Computed values

At the r²SCAN level, Cu5Sb2 (space group Ibam) shows an electric field gradient V_zz at Sb of -2.69 ×10²¹ V/m², an EFG asymmetry parameter η at the Sb site of 0.80, an abs(C_Q) for Sb of 35.3 MHz and a highest Sb NQR frequency of 9.65 MHz. According to r2SCAN+rVV10, potassium uranium plutonium sulfide (K₂UPuS₄) (space group P2/m) has a Pu 5f orbital occupancy per atom of 5.3, a band center ε_5f − E_F of occupied Pu states of -1.15 eV, a S 3p orbital occupancy per atom of 4.7 and a band center ε_3p − E_F of occupied S states of -3.72 eV. At the r2SCAN+rVV10 shifted to the HSE06 gap level, LuCl3 (space group R-3) shows a refractive index at 589 nm (E ⊥ c) of 1.80 and a refractive index at 589 nm for light polarized along c of 1.77. At the r²SCAN level, intermetallic Mg₂In₆Sn (space group C2/m) shows a formation enthalpy of -0.02 eV atom⁻¹. At the r²SCAN level, strontium indium germanide (SrIn₂Ge₂) (space group P-3m1) (remark: metallic, and in good metals electrons carry most of the heat) shows a Pugh ratio (K/G) of 1.64, a v_l of 3.91 km/s, a sound velocity v_T (shear mode) of 2.27 km/s, a Debye velocity of 2.51 km/s, a Debye characteristic temperature of 250 K and a minimal lattice thermal conductivity (k_min) of 0.52 W m⁻¹ K⁻¹. According to r2SCAN+rVV10, Mg(NH₃)₂Cl₂ (space group C2/m) has an energy separation between the two highest valence bands of 0.46 eV. According to r²SCAN, sodium lithium gadolinium fluoride (NaLiGd₂F₈) (space group Cmcm) has a site-averaged Gd spin moment (incl. induced contributions) of 7 μB. At the r2SCAN+rVV10 level, Rb3SmHo2Te6 (space group C2/m) shows an atomic volume of 36.8 Å3/atom.